Calculated properties

According to r²SCAN, the (110) surface of Mn3GeAs4 (space group #121) has a surface formation energy of 0.64 J m⁻². According to PBEsol, the (010) surface of Cs3Bi2V2O8(AsO4) (space group C2/c) has a surface formation energy of 0.27 J m⁻². At the r2SCAN+rVV10 level, the (011) surface of AuK2AsS4 (space group #11) shows a surface formation energy of 0.29 J m⁻². According to r²SCAN, the (01-18) surface of MgYNaTeSe2 (space group #160) has a surface formation energy of 0.45 J m⁻². At the r2SCAN+rVV10 level, the (102) surface of ordered In0.5Al0.5Te (space group #122) (remark: perhaps lowered by a distortion) shows a surface formation energy of 0.36 J m⁻². According to r²SCAN, the (131) surface of Ni2ScB2C (space group #63) (no spin) has a surface formation energy of 1.37 J m⁻². At the r²SCAN level, the (113) surface of Ga8CuSc2 (space group #123) shows a surface formation energy of 0.80 J m⁻². According to r²SCAN, the (111) surface of FeMgH3 (space group #221) has a surface formation energy of 1.02 J m⁻². At the r²SCAN level, the (10-14) surface of calcite-type GaBO3 (space group R-3c) shows a surface formation energy of 0.87 J m⁻². According to r²SCAN, the (10-10) surface of BiSn5Rh6 (space group #157) has a surface formation energy of 1.31 J m⁻². According to r2SCAN+rVV10, the (120) surface of KNaSb2Se4 (space group P2/c) has a surface formation energy of 0.32 J m⁻². At the r2SCAN+rVV10 level, the (211) surface of C15 V2Ta (space group #227) shows a surface formation energy of 3.27 J m⁻². At the r²SCAN level, the (114) surface of chalcopyrite SnCdP2 (space group #122) shows a surface formation energy of 0.80 J m⁻². At the r²SCAN level, the (11-1) surface of InMnRb6O6 (space group #4) shows a surface formation energy of 0.30 J m⁻². At the r²SCAN level, the (21-31) surface of BiLa6S7 (space group #146) shows a surface formation energy of 0.62 J m⁻². At the r2SCAN+rVV10 level, the (22-1) surface of AlSbB2O6 (space group #15) shows a surface formation energy of 0.55 J m⁻².